FeRh₄Si₂ (space group R3̄m, No. 166) by r2SCAN -> shear modulus μ 95 GPa, Young's modulus 250 GPa
Dy₃Ag₆Sn₅ (space group Immm, No. 71) by r2SCAN+rVV10 -> shear modulus μ 37 GPa, Young's modulus 97 GPa
W₁₅Mo₁₆Fe (space group F4̄3m, No. 216) by PBEsol -> shear modulus μ 136 GPa, Young's modulus 354 GPa
LiMnTiO₄ (space group C2/c, No. 15) by r2SCAN+U -> shear modulus μ 67 GPa, Young's modulus 170 GPa
KCdAs (space group P4/nmm, No. 129) by r2SCAN -> shear modulus μ 17 GPa, Young's modulus 44 GPa
LiCuSnO₄ (space group C2/m, No. 12) by r2SCAN -> shear modulus μ 59 GPa, Young's modulus 149 GPa
Y₇IrPd₄₀Sn₈ (space group I4/mmm, No. 139) by r2SCAN -> shear modulus μ 48 GPa, Young's modulus 130 GPa
LaAuSb₂ (space group P4/nmm, No. 129) by r2SCAN+rVV10 -> shear modulus μ 32 GPa, Young's modulus 85 GPa
Ti₃Pd₄ (space group Cmcm, No. 63) by r2SCAN -> shear modulus μ 44 GPa, Young's modulus 121 GPa
MnSi17N24 (space group Pm) by r2SCAN -> shear modulus μ 112 GPa, Young's modulus 292 GPa
CoZr₂O₅ (space group Cmcm, No. 63) by r2SCAN+U -> shear modulus μ 55 GPa, Young's modulus 149 GPa
Sc₃Zr₂Sb₃ (space group P6₃/mcm, No. 193) by r2SCAN+rVV10 -> shear modulus μ 52 GPa, Young's modulus 132 GPa
AsIO₅ (space group Cc, No. 9) by r2SCAN -> shear modulus μ 14 GPa, Young's modulus 38 GPa
antifluorite Li₂Se by r2SCAN+rVV10 -> shear modulus μ 29 GPa, Young's modulus 68 GPa
Al₂Te₃ (space group Cc, No. 9) by r2SCAN+rVV10 -> shear modulus μ 19 GPa, Young's modulus 47 GPa
LiBaSb (space group P4/nmm, No. 129) by r2SCAN -> shear modulus μ 21 GPa, Young's modulus 52 GPa
Ag₂MgSiSe₂S₂ (space group C2, No. 5) by r2SCAN -> shear modulus μ 16 GPa, Young's modulus 45 GPa
LuBi(BO₃)₂ (space group R3̄, No. 148) by r2SCAN+rVV10 -> shear modulus μ 58 GPa, Young's modulus 153 GPa
LiTi₂Al₃ (space group P4/mmm, No. 123) by r2SCAN -> shear modulus μ 57 GPa, Young's modulus 137 GPa
Sc₇SbS₅ (space group Cmcm, No. 63) by r2SCAN+rVV10 -> shear modulus μ 51 GPa, Young's modulus 130 GPa
AuHg₄I₂ (space group I4/mmm, No. 139) by r2SCAN+rVV10 -> shear modulus μ 11 GPa, Young's modulus 29 GPa
B₁₆TeSe₁₅ (space group Cm, No. 8) by r2SCAN+D4 -> shear modulus μ 37 GPa, Young's modulus 88 GPa
YWN2 (space group Pnma) by r2SCAN -> shear modulus μ 160 GPa, Young's modulus 393 GPa
Rh₂AuSn₄ (space group C2/m, No. 12) by r2SCAN -> shear modulus μ 40 GPa, Young's modulus 107 GPa